DFT results

We ran r2SCAN on Au2Mn3Pd3 (Pmmm, no. 47) and found that its density of states at the Fermi level is 0.21 per eV per atom.